Calculated properties

r2SCAN with hybrid band edges predicts that a film of a-Al0.8Ca0.2O1.02N0.25 on MoS2 monolayer (remark: a learned potential made the glass; this method failed its lab check) has a valence-band offset ΔEv (barrier for holes) of 0.805 eV. r2SCAN+rVV10 with HSE06 band edges gives a hexagonal InN(0001)A/trigonal MgI2(0001) heterostructure a VBM of InN relative to MgI2 of 1.88 eV and a CBM of InN relative to MgI2 of -1.56 eV. r2SCAN+rVV10 with HSE06 band edges predicts that the 2D heterostructure HfSe2/PbI2 has a CBM of HfSe2 relative to PbI2 of -0.428 eV. DFT-r2SCAN gives Dion–Jacobson layered perovskite CsBiNb2O7 a root-mean-square displacement of Cs along one axis at 298 K of 0.135 Å, a root-mean-square displacement of Bi along one axis at 298 K of 0.090 Å, a root-mean-square displacement of Nb along one axis at 298 K of 0.070 Å and a root-mean-square displacement of O along one axis at 298 K of 0.099 Å.